| formula | case | method | remark | result |
|---|---|---|---|---|
| amorphous InGaZnO4 of low density (5.53 g/cm³) | O atom (bonded to 1 In and 2 Ga; to 2 In and 1 Ga without the defect; 3.05 Å from the defect) at interstitial H (charge -1; as a hydroxyl; nearest metals In at 2.5 Å, Ga at 2.5 Å, Ga at 2.6 Å, Zn at 2.6 Å and In at 3.1 Å) | LAK on r2SCAN geometries | such values missed their lab check; a learned potential made the glass; metals trap two of the electrons, and in HSE06 such forms are almost never as stable as charge +1; includes a lasting rearrangement of the glass | ¹⁷O C_Q 5.32 MHz |
| amorphous phase of In-Ga-Zn-O with 1:1:4 cation stoichiometry | O atom (bonded to 1 Ga and 2 Zn; 2.92 Å from the defect) at interstitial H (charge -1; as H on metal; nearest metals Zn at 1.7 Å, In at 1.8 Å, Zn at 2.6 Å, Ga at 3.2 Å and Zn at 3.2 Å) | LAK on r2SCAN geometries | such values missed their lab check; a learned potential made the glass; usually not the lowest form at this charge | ¹⁷O C_Q 4.90 MHz |
| In₂O₃ in the amorphous phase | O atom (bonded to 4 In at 2.13 to 2.29 Å), quenched sample no. 1, free of defects | HSE06 on r2SCAN geometries | such values missed their lab check; a learned potential made the glass | ¹⁷O C_Q 2.70 MHz |
| amorphous In-Ga-Zn oxide (In:Ga:Zn = 10:1:1) | O atom (bonded to 3 In; to 4 In without the defect; 3.59 Å from the defect) at an O vacancy (charge 0; the missing O was bonded to 3 In; nearest metals In at 1.3 Å, In at 1.9 Å, In at 2.5 Å, In at 3.6 Å and In at 3.6 Å) | r2SCAN | such values missed their lab check; a learned potential made the glass; includes a lasting rearrangement of the glass | ¹⁷O C_Q 4.72 MHz; quadrupole asymmetry parameter η 0.77 |
| amorphous InZnO_x (In/Zn = 1/1) | O atom (bonded to 1 In and 3 Zn; 3.51 Å from the defect) at interstitial H (charge -1; as a hydroxyl; nearest metals In at 2.3 Å, In at 2.7 Å, Zn at 2.8 Å, In at 2.8 Å and Zn at 3.0 Å) | HSE06 on r2SCAN geometries | such values missed their lab check; a learned potential made the glass; it may ionize in a larger cell; metals trap two of the electrons, and in HSE06 such forms are almost never as stable as charge +1; includes a lasting rearrangement of the glass | ¹⁷O C_Q 1.85 MHz |
| amorphous phase of In-Ga-Zn-O with 2:2:1 cation stoichiometry | O atom (bonded to 1 In, 1 Ga and 1 Zn at 1.83 to 2.13 Å) (the higher in coupling of 2 such), quenched sample no. 1, free of defects | HSE06 on r2SCAN geometries | such values missed their lab check; a learned potential made the glass | ¹⁷O C_Q 5.56 MHz |